DFT results

According to PBEsol ΔSCF on r²SCAN+rVV10 geometries, a Cl atom (bonded to Mo, and to Si and Co of the surface) of intact adsorbed MoOCl4 on CoSi2(111) without adsorbates, its outer trilayer consisting of one Co plane between two Si planes (adsorbate coverage of 0.91 per nm²) (remark: its lab check passed, but had no case like this; partly dissociated, with a bond stretched by over 18%; at best metastable, as a reacted form is lower) has a Cl 2p3/2 binding energy (referenced to the Fermi level, calibrated to one measured line) of 198.67 eV.